{"formula": "orthorhombic perovskite CoF3Na", "xc": "r2SCAN+U", "nearest neighbours (Co–F) [Å]": 2.04, "nearest neighbours (Na–F) [Å]": 2.25}
{"formula": "rutile CrO2", "sg": "No. 136", "xc": "r²SCAN", "nearest neighbours (Cr–O) [Å]": 1.88}
{"formula": "Bi2Mg4O9", "sg": "No. 165", "xc": "r²SCAN", "nearest neighbours (Bi–O) [Å]": 2.05, "nearest neighbours (Mg–O) [Å]": 2.06}
{"formula": "AgBiS4Zr", "sg": "No. 74", "xc": "r²SCAN", "nearest neighbours (Ag–S) [Å]": 2.56, "nearest neighbours (Zr–S) [Å]": 2.56, "nearest neighbours (Bi–S) [Å]": 2.78}
{"formula": "CNTi2", "sg": "No. 166", "xc": "r²SCAN", "nearest neighbours (Ti–C) [Å]": 2.13, "nearest neighbours (Ti–N) [Å]": 2.15}
{"formula": "Ba4BiOP", "sg": "No. 107", "xc": "r2SCAN+rVV10", "nearest neighbours (Ba–O) [Å]": 2.54, "nearest neighbours (Ba–P) [Å]": 3.21, "nearest neighbours (Ba–Bi) [Å]": 3.55}
{"formula": "CuV3O8", "sg": "P-1", "xc": "r²SCAN", "nearest neighbours (V–O) [Å]": 1.65, "nearest neighbours (Cu–O) [Å]": 1.91}
{"formula": "MgO6V2", "sg": "No. 15", "xc": "r²SCAN", "nearest neighbours (V–O) [Å]": 1.64, "nearest neighbours (Mg–O) [Å]": 2.05}
{"formula": "CaGe2HfO7", "sg": "No. 5", "xc": "r²SCAN", "nearest neighbours (Ge–O) [Å]": 1.73, "nearest neighbours (Hf–O) [Å]": 2.05, "nearest neighbours (Ca–O) [Å]": 2.28}
{"formula": "Cl7CsTi2", "sg": "No. 13", "xc": "r2SCAN+U+rVV10", "nearest neighbours (Ti–Cl) [Å]": 2.28, "nearest neighbours (Cs–Cl) [Å]": 3.57}
{"formula": "alpha-AlNaO2", "sg": "No. 166", "xc": "r²SCAN", "nearest neighbours (Al–O) [Å]": 1.93, "nearest neighbours (Na–O) [Å]": 2.33}
{"formula": "α-BaCu2Se2", "xc": "r²SCAN", "nearest neighbours (Cu–Se) [Å]": 2.45, "nearest neighbours (Ba–Se) [Å]": 3.20}
{"formula": "Co10Ge3O16", "sg": "No. 166", "xc": "r2SCAN+U", "nearest neighbours (Ge–O) [Å]": 1.78, "nearest neighbours (Co–O) [Å]": 2.08}
{"formula": "DyCrO3", "sg": "Pnma", "xc": "r2SCAN+U", "nearest neighbours (Cr–O) [Å]": 1.98, "nearest neighbours (Dy–O) [Å]": 2.23}
{"formula": "RbCrF5", "sg": "Pmc21", "xc": "r2SCAN+U", "nearest neighbours (Cr–F) [Å]": 1.76, "nearest neighbours (Rb–F) [Å]": 2.81}
{"formula": "BeCdTe2", "sg": "No. 122", "xc": "r2SCAN+rVV10", "nearest neighbours (Be–Te) [Å]": 2.46, "nearest neighbours (Cd–Te) [Å]": 2.81}
{"formula": "BaLaO", "sg": "No. 129", "xc": "r2SCAN+rVV10", "nearest neighbours (La–O) [Å]": 2.38, "nearest neighbours (Ba–Ba) [Å]": 4.18}
{"formula": "BaSi2O5", "sg": "Pnma", "xc": "r²SCAN", "nearest neighbours (Si–O) [Å]": 1.58, "nearest neighbours (Ba–O) [Å]": 2.60}
{"formula": "Al3Fe2Si", "sg": "No. 227", "xc": "r²SCAN", "nearest neighbours (Fe–Si) [Å]": 2.36, "nearest neighbours (Fe–Al) [Å]": 2.47}
{"formula": "BaO6PtTe", "sg": "No. 149", "xc": "r²SCAN", "nearest neighbours (Te–O) [Å]": 1.95, "nearest neighbours (Pt–O) [Å]": 2.02, "nearest neighbours (Ba–O) [Å]": 2.68}
{"formula": "Bi3AuO6", "sg": "P2/m", "xc": "r²SCAN", "nearest neighbours (Au–O) [Å]": 2.00, "nearest neighbours (Bi–O) [Å]": 2.23}
{"formula": "BaF4Sr", "sg": "No. 141", "xc": "r²SCAN", "nearest neighbours (Sr–F) [Å]": 2.54, "nearest neighbours (Ba–F) [Å]": 2.65}
{"formula": "Bi2IrO6", "sg": "No. 7", "xc": "r²SCAN", "nearest neighbours (Ir–O) [Å]": 1.89, "nearest neighbours (Bi–O) [Å]": 2.20}
{"formula": "AsBaCaMgSb", "sg": "No. 36", "xc": "r2SCAN+rVV10", "nearest neighbours (Mg–As) [Å]": 2.75, "nearest neighbours (Mg–Sb) [Å]": 2.80, "nearest neighbours (Ca–As) [Å]": 3.06, "nearest neighbours (Ba–As) [Å]": 3.44}